Calculated properties

Compound, Method, Remark, Result
SiF₃I(ads) → SiF₃(ads) + I(ads) on Si-terminated CoSi₂(111), harmonic transition-state theory on RPBE//rev-vdW-DF2, "the reactant is unbound in this method, so this means little", base-10 logarithm of the forward reaction rate constant in s⁻¹ at 200 °C 4.6; base-10 logarithm of the forward reaction rate constant in s⁻¹ at 300 °C 6.0; base-10 logarithm of the forward reaction rate constant in s⁻¹ at 400 °C 7.0
cyclo[C(CHCH₃)CHCHCHCH]* + O* → cyclo[C(CHCH₂)CHCHCHCH]* + OH* on Rh(111), harmonic transition-state theory on optB88-vdW//rev-vdW-DF2, the same calculation in rev-vdW-DF2 missed its lab check on barriers, "log₁₀(k1/s⁻¹), forward step, per site with θ = 1 for each adsorbed reactant, T = 200 °C -1.1; log₁₀(k1/s⁻¹), forward step, per site with θ = 1 for each adsorbed reactant, T = 300 °C 1.3; log₁₀(k1/s⁻¹), forward step, per site with θ = 1 for each adsorbed reactant, T = 400 °C 3.0; base-10 logarithm of the per-site reverse rate constant in s⁻¹ at 300 °C and unit coverages 3.0"
SiHF₂* → SiHF* + F* step on the Si-terminated IrSi(011) slab (axes b < a < c), harmonic transition-state theory on RPBE//rev-vdW-DF2, "the saddle has no imaginary mode on a rigid slab; the barrier may be far too high, as the path may not begin at the reactant's lowest pose", base-10 logarithm of the forward reaction rate constant in s⁻¹ at 200 °C 7.9; base-10 logarithm of the forward reaction rate constant in s⁻¹ at 300 °C 8.7; base-10 logarithm of the forward reaction rate constant in s⁻¹ at 400 °C 9.3; base-10 logarithm of the per-site reverse rate constant in s⁻¹ at 300 °C and unit coverages 6.6
reaction RuCp2* + O* → Ru(Cp)* + cyclo[CH(O)CHCHCHCH]* on Ru(10-15), harmonic transition-state theory on rev-vdW-DF2, "this method missed its lab check on barriers; only an estimate, as no saddle converged", "log₁₀(k1/s⁻¹), forward step, per site with θ = 1 for each adsorbed reactant, T = 200 °C -11.2; log₁₀(k1/s⁻¹), forward step, per site with θ = 1 for each adsorbed reactant, T = 300 °C -7.2; log₁₀(k1/s⁻¹), forward step, per site with θ = 1 for each adsorbed reactant, T = 400 °C -4.3; base-10 logarithm of the per-site reverse rate constant in s⁻¹ at 300 °C and unit coverages -7.9"
CH₂OH(ads) → CHOH(ads) + H(ads) on Al-terminated Al₃Ti(110), harmonic transition-state theory on optB88-vdW//rev-vdW-DF2, the same calculation in rev-vdW-DF2 missed its lab check on barriers, base-10 logarithm of the forward reaction rate constant in s⁻¹ at 200 °C 3.0; base-10 logarithm of the forward reaction rate constant in s⁻¹ at 300 °C 4.7; base-10 logarithm of the forward reaction rate constant in s⁻¹ at 400 °C 5.9; base-10 logarithm of the per-site reverse rate constant in s⁻¹ at 300 °C and unit coverages 9.8
the reaction WCl6* + Zn* → WCl5* + ZnCl* on W(110), harmonic transition-state theory on r²SCAN+rVV10//rev-vdW-DF2, "the same calculation in rev-vdW-DF2 missed its lab check on barriers; only an estimate, as no saddle converged", "log₁₀(k1/s⁻¹), forward step, per site with θ = 1 for each adsorbed reactant, T = 200 °C 11.5; log₁₀(k1/s⁻¹), forward step, per site with θ = 1 for each adsorbed reactant, T = 300 °C 11.7; log₁₀(k1/s⁻¹), forward step, per site with θ = 1 for each adsorbed reactant, T = 400 °C 11.8; base-10 logarithm of the per-site reverse rate constant in s⁻¹ at 300 °C and unit coverages -18.9"
SiH₂I₂* → SiHI₂* + H* on the Ni/Si-terminated NiSi(010) surface (lattice parameters b < a < c), harmonic transition-state theory on r²SCAN+rVV10//rev-vdW-DF2, the same calculation in rev-vdW-DF2 missed its lab check on barriers, "base-10 logarithm of the forward reaction rate constant in s⁻¹ at 200 °C 12.5; base-10 logarithm of the forward reaction rate constant in s⁻¹ at 300 °C 12.7; base-10 logarithm of the forward reaction rate constant in s⁻¹ at 400 °C 12.8; log10 γ at 300 °C, γ = reaction probability per gas-surface collision 0.0"
formation of HCl* and Al* from AlCl* and H* on Mo(321), harmonic transition-state theory on RPBE//rev-vdW-DF2, "no saddle, and the path may rise further", "log₁₀(k1/s⁻¹), forward step, per site with θ = 1 for each adsorbed reactant, T = 200 °C -10.5; log₁₀(k1/s⁻¹), forward step, per site with θ = 1 for each adsorbed reactant, T = 300 °C -6.1; log₁₀(k1/s⁻¹), forward step, per site with θ = 1 for each adsorbed reactant, T = 400 °C -3.0"